Simulation summary

| compound | space group | theory | result |
|---|---|---|---|
| Cs2SI2Cl2Br2 | Fmmm | PET-MAD-S 1.6 (machine-learned potential) | enthalpy of formation -1.11 eV atom⁻¹ |
| cubic MnCoNiTl | F-43m | HSE | lowest ω_opt(Γ) (< 0 if imaginary) 154.2 cm-1 |
| triclinic AlIn2GaS2Se4 | P1 | r²SCAN | enthalpy of formation -0.81 eV atom⁻¹ |
| vacancy-ordered double perovskite Cs2TeBr6 | - | GGA-PBEsol | calculated lowest direct bandgap 2.186 eV |
| cubic CsO4Cl | - | SevenNet-l3i5 (machine-learned potential) | lowest ω_opt(Γ) (< 0 if imaginary) 28.48 cm-1 |
| Sr3S2Te | P-3m1 | PBEsol+D3(BJ) | θD^el 290.3 K |
| ZnSiO3 | R-3c | r²SCAN | hole effective mass (harmonic mean over directions) 1.674 m0 |
| GaAlIn2As2PSb | Pm | r²SCAN | mass per unit volume 4.932 g/cc; mean nearest-neighbour (NN) spacing 2.511 Å; lattice constant a 7.300 Å; unit-cell parameter b 4.225 Å; lattice parameter c 7.305 Å; lattice angle β of the conventional cell 110.0 deg |